Calculations on gaseous AlH2(AsH3) (name: (arsine)dihydridoaluminium) with binary-encounter-Bethe (BEB) theory on Hartree-Fock orbitals with an ωB97M-V threshold (remark: not checked against measurements) yield a total electron-impact ionization cross section at 8 eV of 0.510 Å², a total electron-impact ionization cross section at 10 eV of 1.15 Å², a total electron-impact ionization cross section at 12 eV of 1.87 Å², a total electron-impact ionization cross section at 15 eV of 3.26 Å², a total electron-impact ionization cross section at 20 eV of 5.81 Å² and a total electron-impact ionization cross section at 30 eV of 8.56 Å². Calculations on gaseous TaOI (name: iodooxotantalum) with binary-encounter-Bethe (BEB) theory on Hartree-Fock orbitals with an ωB97M-V threshold (remark: not checked against measurements; Hartree-Fock's electronic state may differ from DFT's; a ground state's spin is unsure) yield a total electron-impact ionization cross section at 8 eV of 0.0138 Å², a total electron-impact ionization cross section at 10 eV of 0.351 Å², a total electron-impact ionization cross section at 12 eV of 1.17 Å², a total electron-impact ionization cross section at 15 eV of 3.06 Å², a total electron-impact ionization cross section at 20 eV of 5.85 Å² and a total electron-impact ionization cross section at 30 eV of 8.94 Å². With binary-encounter-Bethe (BEB) theory on Hartree-Fock orbitals with an ωB97M-V threshold, we obtain for gaseous Zn(nPr) (name: propylzinc) (remark: not checked against measurements) a total electron-impact ionization cross section at 8 eV of 0.225 Å², a total electron-impact ionization cross section at 10 eV of 0.710 Å², a total electron-impact ionization cross section at 12 eV of 1.29 Å², a total electron-impact ionization cross section at 15 eV of 2.49 Å², a total electron-impact ionization cross section at 20 eV of 4.90 Å² and a total electron-impact ionization cross section at 30 eV of 8.31 Å². With binary-encounter-Bethe (BEB) theory on Hartree-Fock orbitals with an ωB97M-V threshold, we obtain for gaseous Zn(NiPr2) (name: (diisopropylamido)zinc) (remark: not checked against measurements) a total electron-impact ionization cross section at 8 eV of 0.149 Å², a total electron-impact ionization cross section at 10 eV of 0.765 Å², a total electron-impact ionization cross section at 12 eV of 1.43 Å², a total electron-impact ionization cross section at 15 eV of 3.16 Å², a total electron-impact ionization cross section at 20 eV of 7.57 Å² and a total electron-impact ionization cross section at 30 eV of 14.1 Å². With binary-encounter-Bethe (BEB) theory on Hartree-Fock orbitals with an ωB97M-V threshold, we obtain for gaseous Rh(allyl)3 (name: tris(allyl)rhodium) (remark: not checked against measurements; Hartree-Fock's electronic state may differ from DFT's) a total electron-impact ionization cross section at 8 eV of 0.0796 Å², a total electron-impact ionization cross section at 10 eV of 0.801 Å², a total electron-impact ionization cross section at 12 eV of 2.05 Å², a total electron-impact ionization cross section at 15 eV of 4.69 Å², a total electron-impact ionization cross section at 20 eV of 10.3 Å² and a total electron-impact ionization cross section at 30 eV of 18.8 Å². With binary-encounter-Bethe (BEB) theory on Hartree-Fock orbitals with an ωB97M-V threshold, we obtain for gaseous Ru(dmae)2 (name: bis(2-dimethylaminoethoxo)ruthenium) (remark: not checked against measurements; Hartree-Fock's electronic state may differ from DFT's; a ground state's spin is unsure) a total electron-impact ionization cross section at 8 eV of 0.425 Å², a total electron-impact ionization cross section at 10 eV of 0.950 Å², a total electron-impact ionization cross section at 12 eV of 2.15 Å², a total electron-impact ionization cross section at 15 eV of 4.83 Å², a total electron-impact ionization cross section at 20 eV of 11.5 Å² and a total electron-impact ionization cross section at 30 eV of 22.2 Å². With binary-encounter-Bethe (BEB) theory on Hartree-Fock orbitals with an ωB97M-V threshold, we obtain for gaseous Mo(iPrCp)2H (name: hydridobis(isopropylcyclopentadienyl)molybdenum) (remark: not checked against measurements; Hartree-Fock's electronic state may differ from DFT's) a total electron-impact ionization cross section at 8 eV of 0.429 Å², a total electron-impact ionization cross section at 10 eV of 1.46 Å², a total electron-impact ionization cross section at 12 eV of 3.51 Å², a total electron-impact ionization cross section at 15 eV of 7.48 Å², a total electron-impact ionization cross section at 20 eV of 16.5 Å² and a total electron-impact ionization cross section at 30 eV of 29.8 Å². With binary-encounter-Bethe (BEB) theory on Hartree-Fock orbitals with an ωB97M-V threshold, we obtain for gaseous Sn(NMe2)4 (name: tetrakis(dimethylamido)tin (TDMASn)) (remark: not checked against measurements) a total electron-impact ionization cross section at 8 eV of 0.135 Å², a total electron-impact ionization cross section at 10 eV of 1.03 Å², a total electron-impact ionization cross section at 12 eV of 2.28 Å², a total electron-impact ionization cross section at 15 eV of 4.96 Å², a total electron-impact ionization cross section at 20 eV of 12.1 Å² and a total electron-impact ionization cross section at 30 eV of 23.1 Å². Calculations on gaseous ReI (name: rhenium monoiodide) with binary-encounter-Bethe (BEB) theory on Hartree-Fock orbitals with an ωB97M-V threshold (remark: not checked against measurements; Hartree-Fock's electronic state may differ from DFT's; a ground state's spin is unsure) yield a total electron-impact ionization cross section at 8 eV of 0.0680 Å², a total electron-impact ionization cross section at 10 eV of 0.577 Å², a total electron-impact ionization cross section at 12 eV of 1.85 Å², a total electron-impact ionization cross section at 15 eV of 3.90 Å², a total electron-impact ionization cross section at 20 eV of 6.64 Å² and a total electron-impact ionization cross section at 30 eV of 9.52 Å². Calculations on gaseous HfI(NMe2)2 (name: bis(dimethylamido)iodohafnium) with binary-encounter-Bethe (BEB) theory on Hartree-Fock orbitals with an ωB97M-V threshold (remark: not checked against measurements; Hartree-Fock's electronic state may differ from DFT's) yield a total electron-impact ionization cross section at 8 eV of 0.491 Å², a total electron-impact ionization cross section at 10 eV of 1.06 Å², a total electron-impact ionization cross section at 12 eV of 2.89 Å², a total electron-impact ionization cross section at 15 eV of 5.88 Å², a total electron-impact ionization cross section at 20 eV of 11.3 Å² and a total electron-impact ionization cross section at 30 eV of 18.7 Å². Calculations on gaseous SrH (name: strontium monohydride) with binary-encounter-Bethe (BEB) theory on Hartree-Fock orbitals with an ωB97M-V threshold (remark: not checked against measurements) yield a total electron-impact ionization cross section at 8 eV of 2.32 Å², a total electron-impact ionization cross section at 10 eV of 3.86 Å², a total electron-impact ionization cross section at 12 eV of 5.16 Å², a total electron-impact ionization cross section at 15 eV of 6.43 Å², a total electron-impact ionization cross section at 20 eV of 7.45 Å² and a total electron-impact ionization cross section at 30 eV of 7.81 Å². With binary-encounter-Bethe (BEB) theory on Hartree-Fock orbitals with an ωB97M-V threshold, we obtain for gaseous Nb(NtBu)Br (name: bromo(tert-butylimido)niobium) (remark: not checked against measurements; Hartree-Fock's electronic state may differ from DFT's) a total electron-impact ionization cross section at 8 eV of 0.186 Å², a total electron-impact ionization cross section at 10 eV of 0.634 Å², a total electron-impact ionization cross section at 12 eV of 1.64 Å², a total electron-impact ionization cross section at 15 eV of 4.22 Å², a total electron-impact ionization cross section at 20 eV of 9.13 Å² and a total electron-impact ionization cross section at 30 eV of 15.6 Å².